Computed values

- otherwise clean Si(001)-2×1, band of the bend of SnH bonded to three Si (2 modes per cell) at the reacting site before the step Cl* + H* → HCl(g) (at neighbouring atoms of two dimers in one row (Si-Cl and Sn-H)), 2.4 nm² cell: GGA-PBEsol harmonic vibrational frequency (intensity-weighted average) 438 1/cm
- α-cristobalite SiO2(101) with 4.9 single silanols per nm², band of the Si-O stretch of OH bonded to Si (mixed with the bend of OH bonded to Si; motion of the slab's own bonds; 3 modes per cell) at the reacting site before the step O-H* + SiPh(OMe)3 → O-SiPh(OMe)2* + MeOH, 1.6 nm² cell: rev-vdW-DF2 (remark: such values missed their lab check in r2SCAN+rVV10) harmonic vibrational frequency (intensity-weighted average) 881 1/cm